Calculated properties

Compound & Symmetry & System & Functional & Remark & Result \\
\hline
monoclinic HfO2 & - & Al–La defect pair (Al_{Hf}–La_{Hf}), charge -2, atom: Hf with 7 O at 2.06 to 2.30 Å, 3.3 Å from the defect & PBEsol ΔSCF on r2SCAN geometries & such values missed their lab check, which had only other elements; the frozen core may make Hf's shifts 10 to 20% too large & Hf 4f core-electron binding energy shift (ΔCEBE) relative to the pristine lattice -0.70 eV \\
monoclinic HfO2(010) between TiN(001) electrodes with 3.7 more O per nm² & - & Hf atom (bonded to 7 O at 2.15 to 2.28 Å and 1 N at 2.19 Å; bonded to the added N; 3.1 Å into the monoclinic HfO2(010) from the electrode's outer plane) at N on O's site (2.1 Å into the monoclinic HfO2(010) from the electrode's outer plane) in a stack & PBEsol ΔSCF on r2SCAN geometries & atoms' shifts narrowly missed their lab check; one small model of the interface; the frozen core made Hf's shifts 21% too large in test molecules & defect-induced shift in the Hf 4f binding energy of the same atom -0.19 eV; Hf 4f chemical shift due to initial-state effects, relative to the same atom in the defect-free system -0.17 eV; Hf 4f chemical shift due to final-state effects, relative to the same atom in the defect-free system -0.02 eV \\
o-Hf0.5Zr0.5O2(100)/a-SiO2 heterostructure & - & Hf atom (bonded to 6 O at 2.02 to 2.16 Å; 2.3 Å from the defect's centre; 6.5 Å into the orthorhombic Hf0.5Zr0.5O2 from the interface) at an O vacancy (charge +2; 5.9 Å into the orthorhombic Hf0.5Zr0.5O2 from the interface) in a stack & HSE06 ΔSCF & atoms' shifts narrowly missed their lab check; one small model of the interface; the alloy is an ordered stand-in; the frozen core made Hf's shifts 21% too large in test molecules & Hf 4f BE shift with respect to the mean line of pristine o-Hf0.5Zr0.5O2 0.36 eV \\
HfO2 film on the Si(001) substrate & - & Hf atom (bonded to 7 O at 2.06 to 2.23 Å; bonded to the added O; 2.3 Å into the amorphous HfO2 from the interface) at a Si dangling bond (backed by three Si) with added O (charge -1; 0.1 Å into the amorphous HfO2 from the interface) in a stack & HSE06 ΔSCF & atoms' shifts narrowly missed their lab check; one small model of the interface; the frozen core made Hf's shifts 21% too large in test molecules & defect-induced shift in the Hf 4f binding energy of the same atom -0.29 eV \\
a-HfO2/a-In2O3 stack & - & Hf atom (bonded to 6 O at 1.96 to 2.33 Å; 2.3 Å from the defect's centre; 0.6 Å into the amorphous HfO2 from the interface) at an O vacancy (charge 0; 1.3 Å into the amorphous In2O3 from the interface) in a stack & PBEsol ΔSCF on HSE06 geometries & atoms' shifts narrowly missed their lab check; one small model of the interface; the frozen core made Hf's shifts 21% too large in test molecules & ΔBE(Hf 4f) vs. the interior mean of defect-free amorphous HfO2 -0.31 eV; Hf 4f ΔBE (initial-state part, ref. mean BE inside a-HfO2 without the defect) -0.03 eV; ΔBE(Hf 4f), final-state component, w.r.t. avg. BE inside defect-free a-HfO2 -0.28 eV \\
monoclinic HfO2(001) slab supported on non-crystalline SiO2 & - & Hf atom (bonded to 5 O at 1.94 to 2.35 Å; 1.9 Å from the defect's centre; 1.3 Å into the monoclinic HfO2 from the interface) at an O vacancy (charge -1; spin moment 1 μB; 2.5 Å into the monoclinic HfO2 from the interface) in a stack & r2SCAN ΔSCF on HSE06 geometries & atoms' shifts narrowly missed their lab check; one small model of the interface; the mean of any spin-split line; the frozen core made Hf's shifts 21% too large in test molecules & Hf 4f binding energy shift with respect to the average peak position within the monoclinic HfO2 without the defect -1.90 eV \\
monolayer WS2 capped with amorphous HfO2 & - & Hf atom (bonded to 5 O at 1.94 to 2.56 Å and 1 S at 2.93 Å; 2.0 Å from the defect's centre; 1.4 Å into the amorphous HfO2 from the interface) at an O dangling bond (backed by two Hf) (charge -1; 1.2 Å into the amorphous HfO2 from the interface) in a stack & HSE06 ΔSCF on HSE06+D3(BJ) geometries & atoms' shifts narrowly missed their lab check; one small model of the interface; the frozen core made Hf's shifts 21% too large in test molecules & defect-induced shift in the Hf 4f binding energy of the same atom -0.73 eV \\
hafnium zirconium oxide (HfZrO4) & Pc & F–Ta defect pair (F_{O}–Ta_{Hf}), polar orthorhombic phase, Hf and Zr in alternate (001) planes, charge -2, on the O site with 2 Hf at 2.13 to 2.25 Å and 2 Zr at 2.13 to 2.26 Å, atom: Hf with 6 O at 2.05 to 2.21 Å and 1 F at 2.18 Å, 2.2 Å from the defect & HSE06 ΔSCF on r2SCAN geometries & such values missed their lab check, which had only other elements; the frozen core may make Hf's shifts 10 to 20% too large & Hf 4f core-electron binding energy shift (ΔCEBE) relative to the pristine lattice -0.21 eV \\
a-HfO2/a-InGa3Zn2O8 stack & - & Hf atom (bonded to 5 O at 2.04 to 2.40 Å and 1 N at 2.04 Å; bonded to the added N; 2.4 Å into the amorphous HfO2 from the interface) at an O vacancy with added N (charge -1; 1.0 Å into the amorphous HfO2 from the interface) in a stack & PBEsol ΔSCF on HSE06 geometries & atoms' shifts narrowly missed their lab check; one small model of the interface; the frozen core made Hf's shifts 21% too large in test molecules & ΔBE(Hf 4f) vs. the interior mean of defect-free amorphous HfO2 -0.60 eV; Hf 4f ΔBE (initial-state part, ref. mean BE inside a-HfO2 without the defect) -0.49 eV; ΔBE(Hf 4f), final-state component, w.r.t. avg. BE inside defect-free a-HfO2 -0.11 eV \\